Computed values

r2SCAN run on hafnium solute at the Σ5 (210)[001] coincidence-site-lattice symmetric tilt boundary in bcc molybdenum, replacing Mo at the most open boundary site, coverage of one solute atom per 0.89 nm² (remark: this method missed its lab check) finished: segregation energy from substitutional solution in bulk molybdenum (negative when the solute is bound) = -0.57 eV
r2SCAN run on GaAs (space group F-43m, No. 216), Ga vacancy sitting at the Ga core of the perfect 60° dislocation, Burgers vector 1/2⟨110⟩, line along ⟨110⟩, glide plane (111), core structure: glide set, with a 5/7 ring and a single period, one defect per 16.0 Å of line (remark: this method missed its lab check in Si; includes the potential of a charged line, which depends on the cell) finished: binding energy to the dislocation (positive = attractive) for a mid-gap Fermi level, charge state -1 at the core and -2 in the bulk = 2.29 eV, dislocation binding energy of the defect with charge -1, positive if attractive = 2.47 eV, dislocation binding energy of the defect with charge -3, positive if attractive = 1.51 eV
r2SCAN run on InAlP₂ (space group P-4m2, No. 115), Cr on the Al site finished: nearest-neighbour distance dNN of Cr (neighbour: P), charge -2 = 2.43 Å, displacement of Cr from the lattice site in charge state -2 = 0.02 Å
HISS run on A-type La₂O₃, N on the O site, net magnetization 0 μB (q = +1), 1 μB (q = 0), metastable geometry for q = 0 (remark: one charge is never the lowest (negative U); such values missed their lab check) finished: vertical photoionisation energy for electron release from charge state 0 = 2.18 eV
r2SCAN run on cubic Y₂O₃ (space group Ia-3, No. 206), Sb on the Y site, ground-state structure at each charge state q (remark: not checked against measurements) finished: minimum principal component of the elastic dipole tensor for q = 0 (positive = expansive) = 2.0 eV, median of the three elastic dipole tensor eigenvalues for the defect with charge 0 (positive when the crystal tends to expand) = 2.0 eV, largest principal value of the elastic dipole tensor in charge state 0 (positive for lattice expansion) = 2.3 eV
r2SCAN run on SiC (space group P6₃mc, No. 186), boron interstitial at the 90-degree C-core basal-plane Shockley partial, 4H polytype, Burgers vector 1/3⟨1-100⟩, line along ⟨11-20⟩, glide plane (0001), core structure: glide set, with the single-period reconstruction, one defect per 12.3 Å of line finished: dNN(B), bulk, q = +1 = 1.74 Å, Löwdin charge of B in the bulk, charge state +1 = -0.25 e
G₀W₀@r2SCAN + r2SCAN relaxation energies run on Al₇BN₈ (space group Cm, No. 8), Ni on the Al site, alloy with ordered site occupancy, 4b crystallographic site with 4 adjacent nitrogen atoms, 1.90 Å away on average (remark: less sure for a partly filled d or f shell; an unsure finite-size correction; the carriers may be the host's own; a charge may not be stable; the host's gap may be too narrow; not converged with the cell's size; not checked against measurements) finished: (-3/-2) triple acceptor level above the valence band = 5.21 eV
binary-encounter-Bethe (BEB) theory on G0W0 levels//ωB97X-D3(BJ) run on gaseous Ni(vtms)(CO)3, name: tricarbonyl(vinyltrimethylsilane)nickel (remark: not checked against measurements) finished: σ_ion (total, electron impact, 50 eV) = 28.1 Å², σ_ion (total, electron impact, 70 eV) = 30.5 Å², σ_ion (total, electron impact, 100 eV) = 30.5 Å², σ_ion (total, electron impact, 200 eV) = 25.6 Å², σ_ion (total, electron impact, 500 eV) = 15.9 Å², σ_ion (total, electron impact, 1000 eV) = 9.86 Å²
HSE06 on r2SCAN geometries run on amorphous 2:1:2 indium-gallium-zinc oxide, Zn atom (bonded to 4 O; 2.87 Å from the defect) at interstitial H (charge -1; as H on metal; nearest metals In at 1.8 Å, In at 2.2 Å, Ga at 2.7 Å, Zn at 2.8 Å and Ga at 2.9 Å) (remark: such values missed their lab check; a learned potential made the glass; usually not the lowest form at this charge) finished: ⁶⁷Zn quadrupole coupling C_Q (eQV_zz/h) = 15.7 MHz
ωB97X-D3(BJ) run on reactant complex of the gas-phase ligand exchange Co(tmeda)Cl2 + Zn(C2H5)2 → Co(tmeda)(C2H5)Cl + Zn(C2H5)Cl, quartet; tmeda: tetramethylethylenediamine finished: S − S(separated reactants) at 298 K and 1 bar = -191.0 J/(mol K), bond length d_Cl–Zn of the additional bond between the two reacting species = 2.94 Å, bond order (Mayer) of the additional Cl···Zn bonding interaction between the reactants = 0.14, Hirshfeld fragment charge (first reactant) = 0.22 e, total spin population on the atoms of the first reactant = 2.98
DD-PBE0 on HSE06 geometries run on GaN, complex formed by F at an interstitial site and Zn on the Ga site, charge -1, spin 1/2, about Cs symmetry, nucleus: Ga with 4 N at 1.94 to 1.95 Å, 4.14 Å from the atom with the most spin, mean of 2 alike (remark: the isotropic part lacks core polarization) finished: ⁶⁹Ga isotropic hyperfine coupling = -3.02 MHz, dipolar hyperfine coupling T(⁶⁹Ga) (A∥ = A_iso + 2T) = 1.69 MHz
PW6B95-D3(BJ)//ωB97X-D3(BJ) run on gas-phase ligand exchange Ru(CH3)Cp(CO)2 + AlCl3 → Ru(CH3)Cl(CO)2 + AlCpCl2 (remark: not checked against measurements) finished: ΔrH(298 K) = 156.0 kJ/mol
r2SCAN with semicore states run on amorphous In-Ga-Zn oxide (In:Ga:Zn = 5:1:3), O atom (bonded to 4 In at 2.09 to 2.29 Å) (the lower in coupling of 2 such), defect-free, quenched sample 6 (remark: such values missed their lab check; a learned potential made the glass) finished: ¹⁷O NMR quadrupolar coupling parameter C_Q = 1.54 MHz
rev-vdW-DF2 run on Rh-doped Cu(100) (one substitutional dopant, site 5.4 Å below the surface) (remark: this method missed its lab check on pure metals) finished: substitutional formation energy E_form (Rh supplied by solid rhodium, Cu removed to solid copper) = -0.01 eV
r2SCAN+rVV10 run on α-cristobalite SiO2(101) with 4.9 single silanols per nm², band of the O-H stretch of weakly hydrogen-bonded OH bonded to Si and Sn (one mode per cell) at the reacting site after the step Sn-O-H* + HfCl4 → Sn-O-HfCl3* + HCl (earlier: SnCl4 binds at O-H and loses Cl as HCl, then H2O replaces the grafted group's Cl with OH, releasing HCl (three times)), 1.6 nm² cell (remark: the product may have lower forms) finished: mean bond distance of the stretching bonds = 0.981 Å, Cartesian spring constant between the bonded atoms along the internuclear axis = 42.1 eV/Å², d(H···O) = 2.21 Å
rev-vdW-DF2 run on Pt(111) (clean surface), ordered monolayer of the thiol C7H8S (R-SH → RS* + ½ H2, R = benzyl), grafting density 4.28 molecules/nm², 2 per simulation cell (remark: this kind of calculation missed its lab check; such tilts were far too large) finished: average angle between the molecular tails and the surface normal = 41 degrees
harmonic transition-state theory on optB88-vdW//rev-vdW-DF2 run on reaction Ti(C2H5)CpCl2* → TiCpCl2* + C2H5* on Al-terminated γ-TiAl(110) (remark: the same calculation in rev-vdW-DF2 missed its lab check on barriers; the program warned about an electronic state) finished: log10 of the rate constant of the forward reaction in s⁻¹ at 200 °C = 6.3, log10 of the rate constant of the forward reaction in s⁻¹ at 300 °C = 7.6, log10 of the rate constant of the forward reaction in s⁻¹ at 400 °C = 8.6, log10 of the backward rate constant in site⁻¹ s⁻¹ at 300 °C and unit coverages = 2.0
LAK on r2SCAN geometries run on amorphous 10:1:1 indium-gallium-zinc oxide, In atom (bonded to 6 O at 2.06 to 2.51 Å), pristine structure from quench run 6 (remark: such values missed their lab check, which had only other elements; a learned potential made the glass) finished: ¹¹⁵In C_Q = -340 MHz
PW6B95-D3(BJ)//ωB97X-D3(BJ) run on gas-phase ligand exchange Pt(CH3)2(cod) + SiH3N(CH3)2 → Pt(N(CH3)2)(CH3)(cod) + SiH3CH3, cod: 1,5-cyclooctadiene (remark: not checked against measurements) finished: ΔrH(298 K) = 45.1 kJ/mol
HSE06 run on monoclinic Ga₂O₃, complex formed by an O interstitial and H at an interstitial site, total spin moment of 1 μB in the +2 charge state and 0 μB in the +1 charge state (remark: the pair isn't bound at some charges) finished: total mass-weighted distortion ΔQ (+2/+1) = 3.17 amu^½ Å, largest shift in atomic position between the relaxed +2 and +1 charge states = 0.30 Å
binary-encounter-Bethe (BEB) theory on G0W0 levels//ωB97X-D3(BJ) run on gaseous Ga(NH2)3, name: triamidogallium (remark: not checked against measurements) finished: ⟨σ_ion v⟩ for Maxwellian electrons at kT_e = 2 eV = 3.9e-16 m³/s, ⟨σ_ion v⟩ for Maxwellian electrons at kT_e = 3 eV = 2.8e-15 m³/s, ⟨σ_ion v⟩ for Maxwellian electrons at kT_e = 5 eV = 1.7e-14 m³/s, ⟨σ_ion v⟩ for Maxwellian electrons at kT_e = 10 eV = 8.1e-14 m³/s
r2SCAN-D4//ωB97X-D3(BJ) run on the gas-phase reaction MoH2Cp2 + C6H5OH → MoH2(OC6H5)Cp + CpH, second reactant: a molecular model of a phenolic hydroxyl; surface modeled: an oxidised carbon mask, or a resist (remark: not checked against measurements; the saddle lies below the separated products; part of the path wasn't followed, so the barrier may be higher) finished: ΔH‡(298 K) relative to separated reactants on the singlet surface = 129.9 kJ/mol
HSE06 ΔSCF on r2SCAN geometries run on Ga-Zn-O in the amorphous phase (Ga:Zn at. ratio 1:5), Zn atom (with a share of the trapped electrons; neighbours O at 1.79, 1.83 and 2.50 Å; nearest metal Zn at 2.81 Å; 2.21 Å from the defect) at an O vacancy (charge 0; the missing O was bonded to 1 Ga and 2 Zn; nearest metals Ga at 1.5 Å, Zn at 1.5 Å, Zn at 2.2 Å, Zn at 3.2 Å and Zn at 3.6 Å) (remark: not checked against measurements; a learned potential made the glass) finished: Zn 2p core-level binding energy shift relative to the Zn average in the defect-free film = 0.64 eV
B2GP-PLYP-D3(BJ)//ωB97X-D3(BJ) run on gas-phase dissociative electron attachment e⁻ + SbH2(OSiMe3) → SbH2 + OSiMe3⁻ (remark: not checked against measurements) finished: minimum energy thermochemically required for the reaction at 0 K = 0.54 eV